Within SevenNet-l3i5 (machine-learned potential), monoclinic aluminum indium oxide AlInO3 (space group No. 12) is found to have a shear modulus (Hill average) of 61.31 GPa, a Young's modulus (Hill average) of 160.3 GPa, a highest zone-centre vibration of the computed cell of 766.1 cm⁻¹, a Poisson's ratio (Hill average) of 0.308, a longitudinal speed of sound in a polycrystal of 6.538 km/s and a transverse speed of sound in a polycrystal of 3.446 km/s.
Within PBE, tetragonal Al2SbAs (space group No. 115) is found to have a shear modulus (Hill average) of 33.62 GPa, a Young's modulus (Hill average) of 84.37 GPa and an energy of mixing from AlSb and AlAs in the F-43m structure of 32.70 meV/atom.
Within LDA, Mg8Si3Ge (space group Pm-3m) is found to have a shear modulus (Hill average) of 48.92 GPa, a Young's modulus (Hill average) of 115.2 GPa, a highest zone-centre vibration of the computed cell of 346.1 cm⁻¹, an energy of mixing from Mg2Si and Mg2Ge in the Fm-3m structure of -0.049 meV/atom, a Poisson's ratio (Hill average) of 0.178 and a longitudinal speed of sound in a polycrystal of 7.327 km/s.
AlInGa2O6 (space group Cm) was studied in MACE-MPA-0 (machine-learned potential), where its shear modulus (Hill average) equals 48.22 GPa, its Young's modulus (Hill average) equals 129.0 GPa, its highest zone-centre vibration of the computed cell equals 716.8 cm⁻¹, its Poisson's ratio (Hill average) equals 0.337, its longitudinal speed of sound in a polycrystal equals 6.000 km/s and its transverse speed of sound in a polycrystal equals 2.974 km/s.
triclinic potassium zinc cadmium oxide K4ZnCd3O6 (space group No. 1) was studied in MACE-MPA-0 (machine-learned potential), where its shear modulus (Hill average) equals 19.32 GPa, its Young's modulus (Hill average) equals 51.26 GPa, its highest zone-centre vibration of the computed cell equals 511.4 cm⁻¹, its energy of mixing from K2Cd2O3 and K2Zn2O3 in the P21/c structure equals 0.833 meV/atom, its Poisson's ratio (Hill average) equals 0.326 and its longitudinal speed of sound in a polycrystal equals 4.212 km/s.
Within PET-OMat-S+D3(BJ) (machine-learned potential), monoclinic Bi2ScSbS3Te3 (space group No. 8) is found to have a shear modulus (Hill average) of 18.31 GPa, a Young's modulus (Hill average) of 45.21 GPa, a highest zone-centre vibration of the computed cell of 257.0 cm⁻¹ and an energy of mixing from Bi2Sb2S3Te3 and Bi2Sc2S3Te3 in the Cm structure of -18.38 meV/atom.
Within SevenNet-l3i5 (machine-learned potential), tetragonal intermetallic V2RuFe (space group No. 123) is found to have a shear modulus (Hill average) of 52.56 GPa, a Young's modulus (Hill average) of 148.2 GPa, an elastic constant C11 of 362.3 GPa, an elastic constant C12 of 207.9 GPa, an elastic constant C13 of 237.8 GPa and an elastic constant C33 of 386.6 GPa.
Within LDA, B1 PbTe is found to have a shear modulus (Hill average) of 31.12 GPa, a Young's modulus (Hill average) of 77.01 GPa, an elastic constant C11 of 138.3 GPa, an elastic constant C12 of 4.18 GPa, an elastic constant C44 of 17.53 GPa and a Poisson's ratio (Hill average) of 0.237. In experiments on it, the shear modulus is 21.1 GPa (300 K, ultrasonic pulse-echo), the Young's modulus is 58 GPa, the C11 is 107.2 GPa (altaite, 298 K), the C12 is 7.64 GPa (single crystal, 303.2 K), the C44 is 13 GPa (altaite, 298 K) and the Poisson's ratio is 0.26.
monoclinic Bi4SeS5 (space group No. 6) was studied in SevenNet-l3i5+D3(BJ) (machine-learned potential), where its shear modulus (Hill average) equals 18.04 GPa, its Young's modulus (Hill average) equals 46.59 GPa, its highest zone-centre vibration of the computed cell equals 254.8 cm⁻¹ and its energy of mixing from Bi2Se3 and Bi2S3 in the R-3m structure equals -2.208 meV/atom.
Mg2Ag4SiGeTe8 (space group C2) was studied in MACE-MPA-0 (machine-learned potential), where its shear modulus (Hill average) equals 11.43 GPa, its Young's modulus (Hill average) equals 30.90 GPa, its highest zone-centre vibration of the computed cell equals 308.7 cm⁻¹ and its energy of mixing from MgAg2GeTe4 and MgAg2SiTe4 in the I-4 structure equals -0.227 meV/atom.
Within MACE-MPA-0 (machine-learned potential), monoclinic In4Ga2P3As3 (space group No. 8) is found to have a shear modulus (Hill average) of 27.53 GPa, a Young's modulus (Hill average) of 71.91 GPa, a highest zone-centre vibration of the computed cell of 328.5 cm⁻¹, a Poisson's ratio (Hill average) of 0.306, a Vickers hardness (empirical estimate) of 4.157 GPa and a longitudinal speed of sound in a polycrystal of 4.498 km/s.
monoclinic magnesium indium tin nitride MgIn2SnN4 (space group No. 6) was studied in MACE-MPA-0 (machine-learned potential), where its shear modulus (Hill average) equals 55.86 GPa, its Young's modulus (Hill average) equals 145.6 GPa and its highest zone-centre vibration of the computed cell equals 599.9 cm⁻¹.
Within PET-MAD-S 1.6 (machine-learned potential), tetragonal intermetallic LiCaMg2 (space group No. 123) is found to have a shear modulus (Hill average) of 15.47 GPa, a Young's modulus (Hill average) of 38.22 GPa, an elastic constant C11 of 36.19 GPa, an elastic constant C12 of 11.90 GPa, an elastic constant C13 of 21.01 GPa and an elastic constant C33 of 39.88 GPa.
Within PET-MAD-S 1.6 (machine-learned potential), trigonal InGaNAs (space group No. 156) is found to have a shear modulus (Hill average) of 45.02 GPa, a Young's modulus (Hill average) of 115.8 GPa, an elastic constant C11 of 158.1 GPa, an elastic constant C12 of 59.03 GPa, an elastic constant C13 of 48.26 GPa and an elastic constant C33 of 185.8 GPa.
Within PET-OMat-S (machine-learned potential), PtNiSi (space group P3m1) is found to have a shear modulus (Hill average) of 56.30 GPa, a Young's modulus (Hill average) of 151.7 GPa, an elastic constant C11 of 286.7 GPa, an elastic constant C12 of 157.1 GPa, an elastic constant C13 of 130.4 GPa and an elastic constant C33 of 164.0 GPa.
orthorhombic Ti3CN2 (space group No. 71) was studied in MACE-MPA-0 (machine-learned potential), where its shear modulus (Hill average) equals 206.1 GPa and its Young's modulus (Hill average) equals 498.1 GPa.
Within PET-OMAD-S (machine-learned potential), cubic Ca4SiBr4 (space group No. 215) is found to have a shear modulus (Hill average) of 5.05 GPa, a Young's modulus (Hill average) of 14.29 GPa, an elastic constant C11 of 44.62 GPa, an elastic constant C12 of 20.37 GPa and an elastic constant C44 of 2.54 GPa.
Within MACE-MPA-0 (machine-learned potential), trigonal magnesium cadmium zinc oxide MgCdZn2O4 (space group No. 156) is found to have a shear modulus (Hill average) of 32.94 GPa, a Young's modulus (Hill average) of 89.52 GPa, an elastic constant C11 of 149.0 GPa, an elastic constant C12 of 83.25 GPa, an elastic constant C13 of 76.62 GPa and an elastic constant C33 of 184.8 GPa.
orthorhombic scandium aluminum nitride Sc2AlN3 (space group No. 71) was studied in r2SCAN, where its shear modulus (Hill average) equals 163.1 GPa and its Young's modulus (Hill average) equals 394.1 GPa.
Within vdW-DF-C09, AlInN2 (space group P-4m2) is found to have a shear modulus (Hill average) of 69.61 GPa, a Young's modulus (Hill average) of 181.9 GPa, a Poisson's ratio (Hill average) of 0.307, a longitudinal speed of sound in a polycrystal of 6.785 km/s, a transverse speed of sound in a polycrystal of 3.582 km/s and an elastic Debye temperature of 507.1 K.
monoclinic Ir2GeSi (space group No. 4) was studied in SevenNet-l3i5 (machine-learned potential), where its shear modulus (Hill average) equals 30.17 GPa and its Young's modulus (Hill average) equals 83.86 GPa.
Within PET-OMAD-S (machine-learned potential), B2 ScCu (space group Pm-3m) is found to have a shear modulus (Hill average) of 40.73 GPa, a Young's modulus (Hill average) of 106.2 GPa, an elastic constant C11 of 126.0 GPa, an elastic constant C12 of 72.51 GPa, an elastic constant C44 of 53.98 GPa and a Poisson's ratio (Hill average) of 0.304.
Within PET-MAD-S 1.6 (machine-learned potential), monoclinic tantalum niobium nitride Ta5NbN3 (space group No. 8) is found to have a shear modulus (Hill average) of 110.3 GPa, a Young's modulus (Hill average) of 286.9 GPa, a highest zone-centre vibration of the computed cell of 594.9 cm⁻¹ and an energy of mixing from Nb2N and Ta2N in the P-31m structure of -6.277 meV/atom.
rhombohedral hafnium titanium cobalt antimonide HfTiCo2Sb2 (space group No. 160) was studied in PBEsol, where its shear modulus (Hill average) equals 85.43 GPa, its Young's modulus (Hill average) equals 216.6 GPa, its elastic constant C11 equals 265.8 GPa and its elastic constant C12 equals 95.84 GPa.
trigonal Cd2AsI (space group No. 156) was studied in LDA (remark: doubtful), where its shear modulus (Hill average) equals 6.50 GPa, its Young's modulus (Hill average) equals 18.27 GPa, its elastic constant C11 equals 59.62 GPa, its elastic constant C12 equals 47.00 GPa, its elastic constant C13 equals 12.66 GPa and its elastic constant C33 equals 41.67 GPa.
Within GFN1-xTB (tight binding), Al4AsP3 (space group P-43m) is found to have a shear modulus (Hill average) of 35.29 GPa, a Young's modulus (Hill average) of 90.62 GPa, a highest zone-centre vibration of the computed cell of 380.5 cm⁻¹, an energy of mixing from AlAs and AlP in the F-43m structure of -21.69 meV/atom, a Poisson's ratio (Hill average) of 0.284 and a Vickers hardness (empirical estimate) of 5.328 GPa.
Within MACE-MPA-0 (machine-learned potential), Na5InSe2S2 (space group P21) is found to have a shear modulus (Hill average) of 9.33 GPa, a Young's modulus (Hill average) of 24.55 GPa, a highest zone-centre vibration of the computed cell of 277.9 cm⁻¹, an energy of mixing from Na5InS4 and Na5InSe4 in the P21/m structure of 0.309 meV/atom, a Poisson's ratio (Hill average) of 0.316 and a longitudinal speed of sound in a polycrystal of 3.450 km/s.
rhombohedral MgPbSSe (space group No. 160) was studied in PET-OMat-S (machine-learned potential), where its shear modulus (Hill average) equals 29.34 GPa, its Young's modulus (Hill average) equals 74.86 GPa, its elastic constant C11 equals 87.97 GPa, its elastic constant C12 equals 36.13 GPa, its elastic constant C13 equals 38.95 GPa and its elastic constant C33 equals 97.28 GPa.
Within r2SCAN, cubic lanthanum platinum bismuth antimonide La4Pt4Bi3Sb (space group No. 215) is found to have a shear modulus (Hill average) of 33.61 GPa, a Young's modulus (Hill average) of 89.23 GPa, a highest zone-centre vibration of the computed cell of 157.1 cm⁻¹, an energy of mixing from LaPtBi and LaPtSb in the F-43m structure of 0.023 meV/atom, a Poisson's ratio (Hill average) of 0.328 and a longitudinal speed of sound in a polycrystal of 3.538 km/s.
rhombohedral Mg6TeSeO12 (space group No. 148) was studied in MACE-MPA-0 (machine-learned potential), where its shear modulus (Hill average) equals 70.98 GPa, its Young's modulus (Hill average) equals 180.4 GPa, its elastic constant C11 equals 235.8 GPa, its elastic constant C12 equals 89.70 GPa, its elastic constant C13 equals 79.61 GPa and its elastic constant C33 equals 214.1 GPa.
monoclinic SnGeSi14 (space group No. 8) was studied in GFN1-xTB (tight binding), where its shear modulus (Hill average) equals 42.51 GPa, its Young's modulus (Hill average) equals 108.7 GPa, its highest zone-centre vibration of the computed cell equals 468.5 cm⁻¹, its energy of mixing from GeSi7 and SnSi7 in the C2/m structure equals -0.643 meV/atom, its Poisson's ratio (Hill average) equals 0.279 and its Vickers hardness (empirical estimate) equals 6.419 GPa.
trigonal In6As2PSb3 (space group No. 157) was studied in PET-OMAD-S (machine-learned potential), where its shear modulus (Hill average) equals 20.25 GPa, its Young's modulus (Hill average) equals 53.09 GPa, its highest zone-centre vibration of the computed cell equals 294.4 cm⁻¹, its energy of mixing from In2PSb and In2AsSb in the P3m1 structure equals -1.245 meV/atom, its Poisson's ratio (Hill average) equals 0.311 and its Vickers hardness (empirical estimate) equals 3.057 GPa.